Simulation summary

Pb substituting for Mg in antiperovskite MgCo3C (Pm-3m) (1 in 8) was studied in HSE03 (remark: doubtful), where its DOS near E_F (about ±0.4 eV) equals 0.437 states/eV per atom and its cell spin magnetic moment equals 35.28 Bohr magnetons.

W substituting for Ta in TaNb2AlB8 (P6/mmm) (substituted fraction x = 1/4) was studied in GGA-PBEsol, where its DOS near E_F (about ±0.4 eV) equals 0.255 states/eV per atom.

CaPd2GeSi (I4mm) was studied in PET-OMAD-S (machine-learned potential), where its lowest zone-center optical phonon frequency (negative if imaginary) equals 102.8 cm^-1.

As substituting for Si in Ba2Ga3Si (Fmmm) (substituted fraction x = 1/4) was studied in GAM, where its DOS near E_F (about ±0.4 eV) equals 0.519 states/eV per atom.

The (100) surface of TiNi2Cu (Pmmn) (4.2 Å thick film) was studied in EAM (force field), where its surface energy γ equals 1.68 J/m².

Within HSE, the (100) surface of HfAgGe2 (P4/nmm) (9.6 Å thick film) is found to have a DOS near E_F (about ±0.2 eV) of 0.474 states/eV per atom.

The (101) surface of Sr5AgZn4 (P4/mmm) (14.9 Å film) was studied in optPBE-vdW (remark: doubtful: it includes the strain energy of another functional's geometry), where its surface energy γ equals 0.76 J/m².

Be substituting for Ge in Fe3Ge (Pm-3m) (substituted fraction x = 1/8) was studied in GGA-PBEsol, where its cell length a equals 3.572 angstrom, its average distance from the dopant site to its 12 nearest neighbors equals 2.483 angstrom and its relative change in volume per atom equals -0.989 %.

Cd2HgS3 (P3m1) was studied in r²SCAN, where its cell length a equals 4.176 angstrom, its unit-cell edge length c equals 10.21 angstrom, its crystal density equals 5.620 g/cm³, its avg. NN distance r_NN equals 2.552 angstrom and its shortest interatomic distance equals 2.549 angstrom.

Within sX-LDA, the (010) surface of Rb2HOCl (P2_1/m) (8.8 Å thick film) is found to have an ionisation energy of 6.08 eV.

InGaAsSb (Pmm2) was studied in DFT-LDA, where its DOS near E_F (about ±0.4 eV) equals 0.072 states/eV per atom and its highest Γ-point phonon frequency of the simulation cell equals 230.9 cm^-1.

La2RhFeSi4 (Pm) was studied in r²SCAN, where its calculated E_g equals 0.00 eV.

Ba3SrZr2S4Te4 (Amm2) was studied in r²SCAN, where its heat of formation equals -2.00 eV/atom.

Within r²SCAN, Ba2AuSn3 (Fmmm) is found to have a cell length a of 9.618 angstrom, a lattice parameter b of 10.17 angstrom and a unit-cell edge length c of 16.61 angstrom.

Zr substituting for Sr in cubic perovskite SrFeO3 (Pm-3m) (25% Zr substitution) was studied in PBEsol+DMFT, where its largest paramagnetic-state d-shell local moment at long times equals 4.204 Bohr magnetons and its max. d-shell μ_inst equals 4.302 Bohr magnetons.

Within r²SCAN, Co2FeAl (I4/mmm) is found to have a bulk elastic modulus of 203 GPa.

The (111) surface of cubic K2IrBr6 (17.6 Å thick film) was studied in DFT-LDA, where its DOS near E_F (about ±0.2 eV) equals 0.965 states/eV per atom.

The (11-20) surface of InGa3AsSb3 (R3m) (8.6 Å thick film) was studied in PET-OMat-S (machine-learned potential), where its surface energy γ equals 0.36 J/m².

Au substituting for Ir in V2Ru3Ir3 (P-6m2) (substituted fraction x = 1/9) was studied in r²SCAN, where its substitution energy equals 1.27 eV.

Cs2LiAlCl6 (P-3m1) was studied in GGA-PBEsol, where its stiffness matrix element C13 equals 2.42 GPa, its stiffness matrix element C33 equals 40.60 GPa, its stiffness matrix element C44 equals 3.50 GPa and its Hill-averaged Poisson ratio equals 0.277.

The (0001) surface of Mg2RuIn (P6_3/mmc) (8.3 Å thick film) was studied in MACE-MPA-0 (machine-learned potential), where its surface energy γ equals 0.82 J/m².

Within HSE, GeC2Sn3Si2 (P1) (remark: doubtful: it includes the strain energy of another functional's geometry) is found to have a heat of formation of 0.47 eV/atom.

Within r²SCAN, ThCo9Si2 (I41/amd) is found to have a cell length a of 9.630 angstrom and a unit-cell edge length c of 6.391 angstrom.

Within PBEsol+DMFT, Ta5NbIn2 (I4/mmm) is found to have a largest paramagnetic-state d-shell local moment at long times of 0.052 Bohr magnetons, a max. d-shell μ_inst of 1.669 Bohr magnetons and a mass enhancement m*/m of 1.009.

Within GGA-PBEsol, C substituting for N (site 4 of 5) in In3Ga3N5As (Cm) (1 in 15) is found to have a DOS near E_F (about ±0.4 eV) of 0.045 states/eV per atom.

F substituting for N in pyrite-type PdN2 (Pa-3) (1 in 32) was studied in r²SCAN (remark: doubtful: the k-mesh, or the interpolation on it, may be too coarse), where its relative change in volume per atom equals 0.586 %.

Within HISS, Hf2NiAsP (P63/mmc) is found to have a calculated E_g of 0.00 eV.

Within r²SCAN+SOC, Hf substituting for Ti in CaTiSb2 (R-3m) (25% Hf) is found to have a DOS near E_F (about ±0.4 eV) of 0.381 states/eV per atom.

Nb substituting for Ti in anti-CdI2-type Ti2O (P-3m1) (substituted fraction x = 1/18) was studied in r²SCAN, where its DOS near E_F (about ±0.4 eV) equals 0.385 states/eV per atom.

Within mBJ, AgLiCdSiSe2S2 (P1) (remark: doubtful) is found to have an orientationally averaged effective hole mass (harmonic average) of 1.260 m_e.

Within WC, NiAs-type MgTe (P63/mmc) is found to have a stiffness matrix element C44 of 22.75 GPa, a Hill-averaged Poisson ratio of 0.292, a polycrystalline longitudinal elastic wave velocity v_l of 4.134 km s⁻¹, an aggregate shear-wave velocity V_S of 2.239 km s⁻¹ and an elastic Debye temperature θ_D of 249.8 K.

A freestanding sheet of Sc2PTe2 (R-3m) (number of layers: 1) was studied in r²SCAN-L, where its work function φ equals 5.56 eV.